[PBEsol] trigonal Cs2RbBr3 (P-3m1): ε(0) = 6
[PBEsol] monoclinic AlGa3TiO8 (Cm), under 15 GPa: ε(0) = 37
[PBEsol] orthorhombic GaSe (Pnnm): ε(0) = 13 [experiment: GaSe (phase not stated): static permittivity 10.6 (in the basal plane)]
[PBEsol] orthorhombic Cu2ZnI2Cl2 (Cmm2): ε(0) = 7
[PBEsol] tetragonal LaOF: ε(0) = 15
[PBEsol] tetragonal BeCdSi2As4 (I-4) (remark: doubtful): ε(0) = 14
[r2SCAN+D3(BJ)] rhombohedral Y2SeH4 (R-3m), constrained to the Y2SH4 lattice: ε(0) = 15
[PBEsol] scheelite-type BaWO4 (I41/a), -2% biaxial strain in the (001) plane: ε(0) = 9 [experiment: unstrained BaWO4 (scheelite, I41/a): static permittivity 8.1 (ceramic, microwave frequency)]
[r2SCAN] monoclinic HfTiRuPtSb2 (Cc), uniaxial strain ∥ [010]: +2.4%, transverse dimensions constant (remark: doubtful): ε(0) = 26
[PBEsol] AgMg2AlS4 (I-42m): ε(0) = 7
[PBEsol] hexagonal RbY2AgS4 (P-6m2): ε(0) = 20
[r2SCAN] monoclinic LuYTa2O8 (P2): ε(0) = 17
[PBEsol] rhombohedral Ga2Al3P5 (R3m), under 2 GPa: ε(0) = 11
[r2SCAN] monoclinic YScIn2N4 (C2/m), (001) in-plane biaxial strain of +2.4%, no out-of-plane cell relaxation: ε(0) = 86
[PBEsol] Ir2Bi2SeS (P21) (remark: doubtful): ε(0) = 32
[PBEsol] orthorhombic Al5P3Se3 (Pmm2) (remark: doubtful): ε(0) = 10